Computed values

| crystal | space group | case | theory | remark | result |
|---|---|---|---|---|---|
| Ga2Mg2Pt3 | R-3m | - | PBEsol | - | near-Fermi-level density of states (DOS, window half-width ≈ 0.4 eV) 0.239 states/eV per atom |
| YMnGe | Pnma | Zn substituting for Mn, 1 in 8 | PBEsol | - | near-Fermi-level density of states (DOS, window half-width ≈ 0.4 eV) 0.749 states/eV per atom; spin polarisation of the electronic states near the Fermi level -4.23 %; total spin magnetic moment of the cell 3.117 Bohr magnetons; maximum local spin moment 3.146 Bohr magnetons |
| Hf2N4ScZr | P2/m | neutral Sc vacancy, 32-atom cell | r²SCAN+SOC | - | near-Fermi-level density of states (DOS, window half-width ≈ 0.4 eV) 0.242 states/eV per atom |
| Au3Ca2Ga4Pd | C222 | Cd at the Au position (4-fold site), 1 in 9 | SOGGA | - | near-Fermi-level density of states (DOS, window half-width ≈ 0.4 eV) 0.419 states/eV per atom |
| AuCu2La2 | P4/mbm | neutral Cu vacancy, 30-atom cell | r²SCAN+SOC | - | near-Fermi-level density of states (DOS, window half-width ≈ 0.4 eV) 0.760 states/eV per atom |
| CsCl-type MnPd | - | Fe at the Mn position, 1 in 16 | MS-B86bl | - | near-Fermi-level density of states (DOS, window half-width ≈ 0.4 eV) 0.552 states/eV per atom; spin polarisation of the electronic states near the Fermi level 8.57 %; maximum local spin moment 4.148 Bohr magnetons |
| Al4AuBa2Ga3 | P-4m2 | neutral Al antisite on the Ga site (5-fold site), 30-atom cell | LDA | - | near-Fermi-level density of states (DOS, window half-width ≈ 0.4 eV) 0.369 states/eV per atom |
| Ca2Ni4P3Zn | P-4m2 | - | HISS | - | near-Fermi-level density of states (DOS, window half-width ≈ 0.4 eV) 0.325 states/eV per atom |
| Ag2La4MgZn | C2/m | - | optB88-vdW | - | near-Fermi-level density of states (DOS, window half-width ≈ 0.4 eV) 1.108 states/eV per atom |
| InPdTi2 | P4/mmm | Ag at the Pd position, 1 in 8 | WC | - | near-Fermi-level density of states (DOS, window half-width ≈ 0.4 eV) 1.189 states/eV per atom |
| AlCa5Zn2 | Fmmm | - | vdW-DF3-opt2 | - | near-Fermi-level density of states (DOS, window half-width ≈ 0.4 eV) 0.885 states/eV per atom |
| Ag4Al3 | R3m | neutral Ag antisite on the Al site (site 2 of 3), 28-atom cell | HSE12s | - | near-Fermi-level density of states (DOS, window half-width ≈ 0.4 eV) 0.250 states/eV per atom |
| Cu8Mg3Y | Cm | - | r²SCAN+SOC | - | near-Fermi-level density of states (DOS, window half-width ≈ 0.4 eV) 0.443 states/eV per atom |
| TiS | P63/mmc | - | HISS | - | near-Fermi-level density of states (DOS, window half-width ≈ 0.4 eV) 0.355 states/eV per atom |
| NbS3SeW | Pm | neutral W vacancy, 36-atom cell | optB88-vdW | - | near-Fermi-level density of states (DOS, window half-width ≈ 0.4 eV) 0.519 states/eV per atom |
| NbSe8W3 | Pmm2 | As at the Se position (site 2 of 4), 1 in 16 | SG4 | - | near-Fermi-level density of states (DOS, window half-width ≈ 0.4 eV) 0.417 states/eV per atom |
| V6IrNi | Pm-3 | Cu substituting for Ir, 1 in 4 | r²SCAN+rVV10 | - | near-Fermi-level density of states (DOS, window half-width ≈ 0.4 eV) 1.052 states/eV per atom |
| Se8VW3 | Pmm2 | neutral W vacancy (site 3 of 3), 24-atom cell | SCAN+rVV10 | doubtful: the cells may be in different spin or electronic states, so their differences needn't come from the stated change | near-Fermi-level density of states (DOS, window half-width ≈ 0.4 eV) 0.496 states/eV per atom |
| Al21Pt8 | I4_1/a | Co at the Pt position (10-fold site), 1 in 16 | optB88-vdW | - | near-Fermi-level density of states (DOS, window half-width ≈ 0.4 eV) 0.216 states/eV per atom |
| Al2BaLaO6 | Fm-3m | neutral O vacancy, 40-atom cell | HSE06 | - | near-Fermi-level density of states (DOS, window half-width ≈ 0.4 eV) 0.417 states/eV per atom |
| Sb6Y5Zr | C2/m | neutral Y self-interstitial, 36-atom cell | r2SCAN | - | near-Fermi-level density of states (DOS, window half-width ≈ 0.4 eV) 0.406 states/eV per atom |
| La6NO5 | C2/m | Sr at the La position (site 1 of 2), 1 in 18 | r²SCAN+SOC | - | near-Fermi-level density of states (DOS, window half-width ≈ 0.4 eV) 0.399 states/eV per atom |
| IrNZr3 | Cmcm | neutral Zr antisite on the Ir site, 30-atom cell | BLYP | - | near-Fermi-level density of states (DOS, window half-width ≈ 0.4 eV) 0.673 states/eV per atom |
| OTi | P-62m | Ag at the Ti position (3-fold site), 1 in 18 | r2SCAN | - | near-Fermi-level density of states (DOS, window half-width ≈ 0.4 eV) 0.264 states/eV per atom |
| MnPt2Ta | P4/mmm | - | PBEsol | - | near-Fermi-level density of states (DOS, window half-width ≈ 0.4 eV) 0.464 states/eV per atom; spin polarisation of the electronic states near the Fermi level -41.93 %; maximum local spin moment 2.389 Bohr magnetons |
| GaGeMn | P4/nmm | Pb at the Ge position, 12.5% Pb | SOGGA11 | - | near-Fermi-level density of states (DOS, window half-width ≈ 0.4 eV) 0.675 states/eV per atom; spin polarisation of the electronic states near the Fermi level -9.85 %; total spin magnetic moment of the cell 17.68 Bohr magnetons; maximum local spin moment 2.347 Bohr magnetons |
| AsSe5Y6 | C2/m | Cl at the Se position (site 2 of 3), 1 in 15 | r2SCAN | - | near-Fermi-level density of states (DOS, window half-width ≈ 0.4 eV) 0.457 states/eV per atom |
| BaCd4Pd4Sr5 | C2 | - | r2SCAN | - | near-Fermi-level density of states (DOS, window half-width ≈ 0.4 eV) 0.481 states/eV per atom; ΔE_mix vs. Immm Ba3Pd2Cd2 and Immm Sr3Pd2Cd2 2.740 meV/atom |
| Al6BiGa2P6Sb | Cm | - | LDA | - | near-Fermi-level density of states (DOS, window half-width ≈ 0.4 eV) 0.122 states/eV per atom |
| Co2NiTa | P4/mmm | neutral Ni vacancy, 32-atom cell | PBEsol | - | near-Fermi-level density of states (DOS, window half-width ≈ 0.4 eV) 0.782 states/eV per atom; spin polarisation of the electronic states near the Fermi level -30.81 %; total spin magnetic moment of the cell 5.507 Bohr magnetons; maximum local spin moment 0.385 Bohr magnetons |
| BaInPt4 | F-43m | Cs at the Ba position, 1 in 4 | PBEsol+U | - | near-Fermi-level density of states (DOS, window half-width ≈ 0.4 eV) 0.448 states/eV per atom |
| Mo4Pd4V7W | I4mm | - | r2SCAN | doubtful: the average over energy may be far from the value at the Fermi level itself, and can even change the other way | near-Fermi-level density of states (DOS, window half-width ≈ 0.4 eV) 0.701 states/eV per atom |